| Compound | System | Theory | Remark | Permittivity between fields of ±1 MV/cm (normal to the film) | Polarization induced by 1 MV/cm (normal to the film, in the stiffer sense) [μC/cm²] | Energy density stored at 1 MV/cm (normal to the film, in the stiffer sense) [J/cm³] |
|---|---|---|---|---|---|---|
| rutile-type TiO2 | (101) film strained 50% of the way to the lattice of SnO2, space group P1, the ideal rutile cell's axes, single domain at 0 K and fixed strain | LDA | the same calculation in r2SCAN+rVV10 missed its lab check; its symmetry isn't settled; undoped rutile TiO2 comes out much too soft | 330 | 29.17 | 9.24 |